monoclinic HfO2 [P2_1/c, monoclinic], Cu–N complex (Cu_i–N_O), charge -1, spin 1/2, on the O site with 4 Hf at a mean 2.20 Å, about C1 symmetry, nucleus: Hf with 7 O at 2.03 to 2.29 Å, 4.3 Å from the atom with the most spin / HSE06 (remark: hardly checked against measurements for such a metal; this charge is never the stable one; the orbital term is left out, and may be large; the isotropic part lacks core polarization) / ¹⁷⁷Hf principal hyperfine coupling constant (smallest in magnitude) 37.4 MHz / hafnium-177 hyperfine interaction tensor eigenvalue with the middle absolute value 38.1 MHz / ¹⁷⁷Hf principal hyperfine coupling constant (largest in magnitude) 41.4 MHz